First-principles data

gas-phase reaction Ti(NH2)2Br2 + NH3 → Ti(NH2)3Br + HBr by transition-state theory with Eckart tunneling on ωB97M-V//ωB97X-D3(BJ) (remark: this method missed its lab check on rates) => log₁₀[k∞(100 °C)/(cm³ molec⁻¹ s⁻¹)] -21.4, log₁₀[k∞(200 °C)/(cm³ molec⁻¹ s⁻¹)] -19.7, log₁₀[k∞(300 °C)/(cm³ molec⁻¹ s⁻¹)] -18.6, log₁₀[k∞(400 °C)/(cm³ molec⁻¹ s⁻¹)] -17.8
SiO2 on the polar faces of Al0.25Ga0.75N, N atom (bonded to 1 Al at 1.90 Å and 3 Ga at 1.95 to 1.97 Å; 3.9 Å from the defect's centre; 5.9 Å into the Al0.25Ga0.75N from the interface at the N face (000-1) of Al0.25Ga0.75N) at interstitial H (charge -1; 4.5 Å into the Al0.25Ga0.75N from the interface at the N face (000-1) of Al0.25Ga0.75N) in a stack by HSE06 ΔSCF (remark: atoms' shifts narrowly missed their lab check; one small model of the interface) => N 1s BE shift vs. the same atom without the defect -0.31 eV
bare cubic TaN(100), distorted, surface N atom (bonded to 2 Ta, and to Si of the adsorbate; 1.2 Å above the adsorbate-free surface's top heavy atom) beside reacted SiCl2 (split into ClSi (on N and Ta) and Cl (on Ta)), coverage 0.65 per nm² by r2SCAN ΔSCF on r2SCAN+rVV10 geometries (remark: its lab check passed, but had no case like this; the thin slab distorts; the surface is metastable, as it has a lower form; includes a rearrangement of the slab; the slab is probably too thin, so it may be 0.4 eV off; other products may be lower) => N 1s core-level binding energy (CLBE, Fermi-level reference, aligned to one measured peak) 396.19 eV, N 1s CLS relative to the substrate component -2.23 eV, initial-state part of BE(N 1s) − BE(substrate N 1s) -2.43 eV, final-state (screening) contribution to the N 1s binding energy shift from the substrate line 0.20 eV
F⁻-induced In–O bond scission in the In2O3 model cluster InF2(H2O)-OIn(OH)2(H2O) in water, 3 further explicit waters, etchant at 1 mol/L, an alternative to the lowest path found, a path on which the metal first binds the new group by LC-ωPBE-D3(BJ)/SMD//B3LYP-D4 (remark: this method missed its lab check; the metal has fewer neighbors than in many solids, so may react far more easily than its film; the metal may hold too few waters; ωB97M-V's barriers on metals are below measured ones; forms with a further bridge, which can be much lower, were left out) => free energy of activation ΔG_act (25 °C, max. rise from reactants or any prior minimum) 58.9 kJ/mol
amorphous In-Ga-Zn oxide (In:Ga:Zn = 3:2:1), O atom (bonded to 1 In and 2 Ga; 2.79 Å from the defect) at interstitial H (charge -1; as H on metal; nearest metals Ga at 1.6 Å, Zn at 1.8 Å, Ga at 2.9 Å, Ga at 3.2 Å and In at 3.4 Å) by r2SCAN (remark: not checked against measurements; a learned potential made the glass; usually not the lowest form at this charge; without the cell's charged background, about 0.2 eV higher per unit of positive charge; with the core hole its sign may differ) => O 1s BE shift (initial state only) vs. mean O BE of the defect-free film 0.29 eV, O 1s BE shift (initial state only, same atom, defective minus pristine) -0.24 eV
β-Si3N4(10-10) covered with NH2 (4.5 nm⁻²) and NH (4.5 nm⁻²), band of the free N-H stretch of hydrogen-bonded NH2 bonded to Hf and Si (one mode per cell) at the reacting site after the step N-H* + HfCl4 → N-HfCl3* + HCl, 1.3 nm² cell by PBEsol (remark: not checked against measurements; the product may have lower forms) => infrared intensity per cell for polarization perpendicular to the surface 0.5 km/mol
the gas-phase insertion VOCl3 + SiF2 → VO(SiClF2)Cl2 by transition-state theory with Eckart tunneling on r2SCAN-D4//ωB97X-D3(BJ) (remark: the same calculation in ωB97M-V missed its lab check on rates; may be far slower at low pressure) => log₁₀[k∞(100 °C)/(cm³ molec⁻¹ s⁻¹)] -14.5, log₁₀[k∞(200 °C)/(cm³ molec⁻¹ s⁻¹)] -14.4, log₁₀[k∞(300 °C)/(cm³ molec⁻¹ s⁻¹)] -14.3, log₁₀[k∞(400 °C)/(cm³ molec⁻¹ s⁻¹)] -14.3
amorphous InZnO_x (In/Zn = 1/2), O atom (of those within 4 Å) whose 1s level changes most at an O vacancy holding one H (charge +1) by LAK ΔSCF on r2SCAN geometries (remark: not checked against measurements; a learned potential made the glass; some sites include a lasting rearrangement of the glass) => 1σ spread of the O 1s core-level binding-energy shift over 21 sites 0.29 eV
OH-terminated α-cristobalite SiO2(101) bearing 4.9 single Si–OH groups per square nanometer, surface O atom (bonded to H and Si, and to Mn of the adsorbate; level with the adsorbate-free surface's top heavy atom) beside the adsorbed product of the step O-Mn(EtCp)* + HCOOH → O-Mn(O2CH)* + EtCpH (earlier: Mn(EtCp)2 binds at O-H and loses EtCp as EtCpH), coverage 0.61 per nm² by PBEsol ΔSCF on r2SCAN+rVV10 geometries (remark: its lab check passed, but had no case like this; the product may have lower forms) => EB(O 1s) (adsorbate-free surface E_vac = 0, calibrated to one experimental line) 539.08 eV, O 1s CLS relative to the substrate component 1.14 eV
Ag/Nb(110) (single adatom) by r2SCAN+rVV10 => nearest-neighbour distance to Nb at the preferred adsorption site 2.77 Å, adatom height at the lowest-energy site, relative to the outermost atom of the clean surface 2.18 Å, Bader charge at the preferred adsorption site -0.44 e, size of the adatom's Hirshfeld spin moment at its lowest-energy binding site 0.00 μB
A-La2O3, Si atom occupying a La lattice site adjacent to a Si atom occupying a La lattice site (Si(La)–Si(La)), in its lowest form at each charge by r2SCAN (remark: not checked against measurements) => Ω_rel at q = 0 -7.5 Å^3, strain derivative of the formation energy in charge state 0 under tensile biaxial strain in the (001) plane 311 meV/%, strain derivative of the defect formation energy for uniaxial stress along [100] (tensile strain positive), charge state 0, minimum over defect orientations 20 meV/%, strain derivative of the defect formation energy for uniaxial stress along [100] (tensile strain positive), charge state 0, maximum over defect orientations 88 meV/%
ZrSi2 [Cmcm], unsupported nanowire of diameter 1.32 nm with its axis along [100], made, 30 atoms per repeat, as Zr10Si20 by r2SCAN (remark: this method missed its lab check on elements' work functions; partly reconstructed from the ideal cut) => work function 4.24 eV
w-AlN, Ge atom occupying an Al lattice site adjacent to a vacancy on the Al sublattice (Ge(Al)–V(Al)), charge 0, spin 1, about C1 symmetry, nucleus: Al with 4 N at 1.87 to 1.89 Å, 1.87 Å from the atom with the most spin, the higher in isotropic coupling's size of 2 such by DD-PBE0 on HSE06 geometries => aluminum-27 nuclear quadrupole coupling eQV_zz/h -3.57 MHz, net unpaired spin inside the atomic Voronoi polyhedron -0.001 electrons
(2×2)-O/Ru(0001) (0.25 ML, hcp hollow), F atom (bonded to Ti, and to Ru of the surface; one of 2 alike) of intact adsorbed TiF4, coverage 0.99 per nm² by r2SCAN+rVV10 (remark: a bond of the surface opens) => interatomic distance between bonded F and Ti atoms 1.98 Å, bond length between adsorbate F and surface Ru 2.09 Å, vertical position with respect to the top non-H surface atom prior to adsorption 0.9 Å
hafnon (HfSiO4), Sb atom occupying a Hf lattice site (Sb(Hf)), net spin 1 μB at charge 0 and 0 μB at charge -1 by HISS (remark: one charge is never the lowest (negative U); such values missed their lab check) => spectral width of the emission at T = 0 K (e⁻ capture, initial q = 0) 0.69 eV, emission linewidth at 0 K for hole capture by the -1 charge state 0.62 eV
Ge(100)-(2×1) in the aligned arrangement of SH and H, one of each per dimer, the SH all on the same side of the row, recoil ejection of GeH from the surface, kick along the outward normal to the group GeH as a whole, which has 3 Ge-Ge bonds to the surface and whose Ge lies 2.34 Å below the highest atom, 1.28 nm² cell at 0 K by r2SCAN (remark: this method missed its lab check on differences between elements' cohesive energies) => unrelaxed binding energy of GeH (cost of removal as a neutral unit, all atoms fixed) 5.63 eV
α-SnO, Na atom occupying a Sn lattice site adjacent to a H interstitial (Na(Sn)–H(i)), charge 0, C1 symmetry, local vibrational mode: the 2nd highest of 3, a bend or wag of H across its bond to O by HSE06 at r2SCAN's lattice => ν_harm 928 cm-1
bare r-SnO2(110) (r = rutile), reaction Sn(dmae)* + Hdmae(g) → Sn(dmae)2* + H* (on O) (dmae = 2-dimethylaminoethoxide) at a top Sn atom (originally bonded to 5 O), 1.29 nm² cell by HSE06-D3(BJ)//r2SCAN+rVV10 (remark: not checked against measurements; a state may be metastable; crowded by its periodic images; sensitive to the slab's thickness) => reaction energy of the ligand uptake step -0.44 eV
amorphous 1:1:4 indium-gallium-zinc oxide, O atom (bonded to 1 In, 1 Ga and 2 Zn at 1.87 to 2.52 Å), defect-free, quenched sample 6 by r2SCAN (remark: such values missed their lab check; a learned potential made the glass) => ¹⁷O NMR quadrupolar coupling parameter C_Q 1.42 MHz, quadrupole asymmetry parameter η 0.88
θ-Al2O3 [C2/m], Hf atom occupying an Al lattice site adjacent to a H interstitial (Hf(Al)–H(i)), charge +1, spin 1/2, on the Al site with 6 O at a mean 1.93 Å, about Cs symmetry, nucleus: O with 3 Al at 1.77 to 1.88 Å, 2.88 Å from the atom with the most spin by HSE06 (remark: this charge is never the stable one) => PAW-sphere p spin population of the atom 0.026 electrons
bare Co(0001), Cl atom (bonded to 3 Co of the surface) of the adsorbed product of the step TaCl5 → TaCl4* + Cl*, coverage 1.19 per nm² by RPBE ΔSCF on r2SCAN+rVV10 geometries (remark: not checked against measurements; the product may have lower forms) => ΔEB(Cl 2p3/2) + Φ(adsorbate-free surface), relative to the average over 5 Cl bonded to Ta in gaseous TaCl5 -2.46 eV
Ni(CH2CHCH2)2* → Ni(CH2CHCH2)(CH2CHCH)* + H* on the Ni-terminated δ-Ni2Si(100) surface (b < a < c setting) with 4.8 I/nm² preadsorbed, 1.05 nm² cell by optB88-vdW//rev-vdW-DF2 (remark: the same calculation in rev-vdW-DF2 missed its lab check on clean surfaces' barriers; it binds differently on the clean surface) => transition-state destabilisation relative to the clean surface, both energies referenced to the gas (positive = less stable) 1.98 eV
gaseous Si(CF3), name: (trifluoromethyl)silicon by binary-encounter-Bethe (BEB) theory on G0W0 levels//ωB97X-D3(BJ) (remark: not checked against measurements) => total electron-impact ionization cross section at 10 eV 0.206 Å², total electron-impact ionization cross section at 12 eV 0.573 Å², total electron-impact ionization cross section at 15 eV 1.18 Å², total electron-impact ionization cross section at 20 eV 2.54 Å², total electron-impact ionization cross section at 30 eV 5.05 Å², total electron-impact ionization cross section at 50 eV 7.39 Å²
zinc blende GaAs, Ta atom occupying a Ga lattice site (Ta(Ga)), charge 0, spin 1, about Td symmetry, nucleus: As with 3 Ga at 2.46 Å and 1 Ta at 2.52 Å, 2.52 Å from the atom with the most spin, mean of 4 alike by HSE06 => arsenic-75 quadrupolar coupling constant CQ -90.8 MHz, η 0.00, net unpaired spin inside the atomic Voronoi polyhedron 0.023 electrons, atomic s spin population ρs (PAW sphere) -0.005 electrons, PAW-sphere p spin population of the atom -0.031 electrons, integrated d spin density inside the atomic PAW sphere 0.012 electrons
4H-SiC, F atom occupying a C lattice site adjacent to a vanadium atom occupying a Si lattice site, 4H polytype, charge 0, spin 1, on the hexagonal site of Si and the quasi-cubic site of C, about Cs symmetry, nucleus: Si with 4 C at 1.87 to 1.90 Å, 3.16 Å from the atom with the most spin, mean of 2 alike by PBEsol on HSE06 geometries (remark: the isotropic part lacks core polarization) => Si-29 contact hyperfine constant -10.3 MHz, silicon-29 dipolar hyperfine coupling constant (A∥ − A_iso)/2 -0.56 MHz
SiO2 layer on the (111) surface of silicon, Si atom (bonded to 1 H at 1.59 Å and 3 Si at 2.34 to 2.35 Å; bonded to the added H; 7.6 Å into the Si from the other interface) at interstitial H (charge +1; 9.0 Å into the Si from the interface) in a stack by HSE06 ΔSCF (remark: atoms' shifts narrowly missed their lab check; one small model of the interface; the frozen core made Si's shifts 12% too large in test molecules) => Si 2p core-level shift relative to the mean binding energy inside defect-free Si 1.15 eV
BN [F-43m], diffusion of interstitial Ar, path: the lowest for long-range travel, charge 0 by HSE06 (remark: a rival form or path lies close; not checked against measurements) => volume of migration, defined as +∂Em/∂p 0.8 Å^3, biaxial strain sensitivity of the activation energy for migration, (001) plane, tension positive, signed minimum over orientations -158 meV/%, highest slope of migration energy vs. tensile biaxial strain in the (001) plane among hop orientations 31 meV/%, lower limit over orientations of the slope of hopping barrier versus tensile strain, uniaxial loading along [110] -197 meV/%, (∂Em/∂ε)_max over orientations, uniaxial stress along [110], tension positive 228 meV/%
amorphous In-Zn oxide (In:Zn = 2:1), O atom (bonded to 4 In; 3.87 Å from the defect) at an O vacancy holding one H (charge +1; as H on metal; the missing O was bonded to 3 In; nearest metals In at 2.0 Å, In at 2.3 Å, In at 2.4 Å, In at 3.1 Å and In at 3.2 Å) by LAK on r2SCAN geometries (remark: such values missed their lab check; a learned potential made the glass; the structure isn't a minimum in HSE06) => ¹⁷O NMR quadrupolar coupling parameter C_Q 2.54 MHz
H_i in a-In-Sc-O (In:Sc = 5:1), mean over sites by DD-PBE0 + transition-state theory with r2SCAN prefactors (remark: a learned potential made the glass; not checked against measurements; only 4 of 12 sites gave a value; in r2SCAN it would probably ionise first at most sites) => lg(k/s⁻¹) at 100 °C of the lowest-barrier reaction turning metal-bound H into hydroxyl, q = -1 0.1, lg(k/s⁻¹) at 250 °C of the lowest-barrier reaction turning metal-bound H into hydroxyl, q = -1 3.9, lg(k/s⁻¹) at 400 °C of the lowest-barrier reaction turning metal-bound H into hydroxyl, q = -1 6.0
otherwise H-covered Si(001)-2×1, band of the bend of GeH bonded to Ge and two Si (2 modes per cell) at the reacting site after the step Ge2H6(g) → Ge2H5* + H* (at the two atoms of one dimer (bare Ge and bare Ge)), 2.4 nm² cell by PBEsol (remark: not checked against measurements; the product may have lower forms; rough, from few k-points) => in-plane IR intensity per cell (x + y) 650 km/mol
bare TiN(100) surface, surface N atom (bonded to 5 Ti, and to W of the adsorbate; level with the adsorbate-free surface's top heavy atom) beside the adsorbed product of the step WCl5 → WCl4* + Cl*, coverage 0.86 per nm² by r2SCAN ΔSCF on r2SCAN+rVV10 geometries (remark: its lab check passed, but had no case like this; may be in another magnetic state; the product may have lower forms) => N 1s core-level binding energy (CLBE, Fermi-level reference, aligned to one measured peak) 398.00 eV, N 1s CLS relative to the substrate component 0.78 eV, initial-state part of BE(N 1s) − BE(substrate N 1s) 0.76 eV, final-state (screening) contribution to the N 1s binding energy shift from the substrate line 0.02 eV
aqueous cleavage of the Si-O bond of Si(CH2Cl)(CH3)2-OSiH3 (a cluster model of a silylated oxide or low-k film) by F⁻, 3 further explicit waters, etchant at 1 mol/L, associative path by PBE0-D3(BJ)/SMD//B3LYP-D4 (remark: this method missed its lab check) => Gibbs free energy of the reactant complex relative to the separated reactants at 25 °C 34.2 kJ/mol, Gibbs free energy change at 25 °C from the separated reactants to transition state 1 (Si-F bond-forming step) 89.4 kJ/mol, ΔG(INT) vs. separated reactants (adduct, 25 °C) 77.5 kJ/mol, Gibbs energy at 25 °C of the second transition state, where the silicon–oxygen bond breaks, referenced to infinitely separated reactants 87.5 kJ/mol, product-complex free energy at 25 °C, referenced to the free reactants 64.5 kJ/mol